Computed values

Gd2InSbO7 (space group Imma) was studied in r²SCAN, with HSE06's ε∞, where its maximum phonon frequency ω_max at Γ (with NAC) equals 783 cm^-1 and its Reststrahlen band width (Re ε < 0) within 770–1250 cm⁻¹ equals 0 cm^-1.
Within r²SCAN+rVV10, InGa7As8 (space group F-43m) is found to have a rigidity modulus of 44 GPa and a Young's modulus of elasticity of 110 GPa.
Within r²SCAN, from the Fermi surface, AlC₂Nb₄ (space group P6₃/mmc, no. 194) is found to have a mean intraband plasma frequency of 4.00 eV.
C₂N₂O₂Sr (space group Cc, no. 9) was studied in r2SCAN, where its theoretical band gap equals 4.53 eV.
Within r²SCAN+U+rVV10, Cl₂ITi (space group P1̄, no. 2) (remark: the magnetic order is undecided) is found to have a net spin moment of 0.25 Bohr magnetons per atom.
K₂O₃Te (space group P3̄, no. 147) was studied in DD-r²SCANH with spin-orbit coupling, where its lowest direct band-to-band transition energy minus band gap in DD-r2SCANH equals 0.20 eV.
Ga₄Mn₅Zn (space group P1̄, no. 2) was studied in r2SCAN, where its crystallographic density D_x equals 7.28 g/cm^3, its energy above the lowest-energy combination of other phases equals 6 meV/atom, its cohesive energy of the solid equals 3.10 eV per atom and its DOS(E_F) equals 0.45 per eV per atom.
Within r²SCANh, Li₂O₉Ti₄ (space group C2/m, no. 12) is found to have a V/N of 12.3 Å³/atom.
Within HSE06, of the electrons alone, at long wavelengths, O₄SiZn₂ (space group Pnma, no. 62) is found to have a Δn of 0.042 and a real part of the refractive index of 1.801. In the lab, O4SiZn2 (willemite, R-3) shows a size of the birefringence of 0.03 (at 589 nm) and a refractive index of 1.691 (at 589 nm).
BaBi₂Ga (space group Cmcm, no. 63) was studied in r2SCAN, where its intermediate principal plasma energy normalized to the largest equals 0.92, its solar absorptance α_s (flat surface) equals 50 %, its light transmittance τ_v of a layer of thickness 10 nm under daylight illumination equals 46 %, its LSPR quality factor −ε′/ε″ (λ = 633 nm) equals 0.00, its 633 nm reflectivity equals 40 % and its 633 nm reflectivity contrast between light polarizations equals 13 points.
Ca₃NTl (space group Pm3̄m, no. 221) was studied in the Boltzmann equation for a metal (on r²SCAN's electron-phonon coupling, with PBEsol's spin-orbit correction), where its r2SCAN electron mean free path at 300 K, including any spin-orbit correction equals 4.9 nm, its phonon-limited electrical resistivity at 300 K (r2SCAN, including any spin-orbit correction) equals 47.93 μΩ·cm, its 300 K resistivity of 8-nm-wide square nanowires from r2SCAN, corrected for spin-orbit interaction where applicable equals 60.9 μΩ·cm, its electron transport relaxation time τ_tr at 300 K (Drude model, r2SCAN, incl. any SOC correction) equals 11.3 fs, its ratio of the largest to the smallest principal resistivity equals 1.00 and its intrinsic (phonon-limited) resistivity along the easy transport direction at 300 K equals 47.93 μΩ·cm.
AsHS2 (space group Pna21) was studied in r2SCAN, where its formation enthalpy equals -0.17 eV per atom.
FMnPRa (space group P4/nmm, no. 129) was studied in r2SCAN, where its rigidity modulus equals 33 GPa and its Young's modulus of elasticity equals 82 GPa.
GaPY₂ (space group Cmcm, no. 63) was studied in HSE06, where its theoretical band gap equals 0.00 eV.
Within HSE06+D3, CdClHO (space group P6₃mc, no. 186) is found to have a theoretical band gap of 4.09 eV.
AlPdPr (space group P6̄2m, no. 189) was studied in r2SCAN (remark: 4f moments left out), where its net spin moment equals 0.00 Bohr magnetons per atom.
ZnIn2TeS3 (space group P2/m) was studied in Boltzmann equation in r²SCAN+rVV10, where its relative coherence contribution to the lattice thermal conductivity at 300 K (BTE, r2SCAN) equals 3.16 %, its ratio of κ_L in the most conductive direction to that in the least conductive at 300 K (Boltzmann transport, r²SCAN) equals 5.25, its κ_lat along the lowest-conductivity axis (T = 300 K, BTE, r²SCAN) equals 1.17 W/m·K, its mean phonon Γ/ω at 300 K (r2SCAN BTE) equals 2.11 % and its BTE-calculated mean phonon thermal conductivity κ_ph at 300 K using the r²SCAN functional equals 4.17 W/m·K.
Ge₂Te₃ (space group P1̄, no. 2) (temperature: 300, grain: 20) was studied in Boltzmann equation in the hybrid HSE06+D3 (remark: relaxed again to an a axis 10% shorter than its try's), where its HSE06-BTE ⟨κ_l⟩ at 300 K equals 1.11 W/m·K, its lattice contribution to the thermal conductivity at 300 K, minimized over direction (Boltzmann equation, HSE06 hybrid functional) equals 0.74 W/m·K, its lattice thermal conductivity anisotropy ratio κ_max/κ_min at 300 K (BTE, HSE06) equals 2.20, its avg. phonon linewidth/frequency (300 K, BTE, HSE06) equals 1.70 %, its fractional contribution of the wave-like channel to κ_ph at T = 300 K (BTE, HSE06 force constants) equals 7.26 % and its average lattice thermal conductivity at 300 K for a grain size of 20 nm (HSE06) equals 0.659 W/m·K.
Within r2SCAN, Nb₃O₆Ti (space group R3̄, no. 148) is found to have a B_0 of 164 GPa.
I₃IrTe₆ (space group R3̄c, no. 167) was studied in r²SCAN+rVV10, where its maximum directional lattice thermal conductivity at 300 K from the Boltzmann transport equation with r2SCAN equals 1.95 W/m·K.
SrMo2O4(AsO4)2 (space group P21/c) was studied in G₀W₀@r²SCAN, before the exciton, where its theoretical G₀W₀ quasiparticle gap (excitonic effects neglected) equals 5.28 eV.
Within r2SCAN, monoclinic Ga₂O₃ is found to have a r2SCAN electronic dielectric constant of 3.77. In experiments on Ga2O3 (C2/m), the electronic permittivity is 3.7 (square of refractive index).
Within r2SCAN, the (010) surface plane of Au₄In₉Nd₁₁ (space group Cmmm, no. 65) is found to have a γ_surf of 1.09 J/m^2.
O₁₀Sn₂Ti₃ (space group Cmm2, no. 35) was studied in evGW0 from r²SCAN, where its E_g^dir (evGW₀) equals 3.97 eV.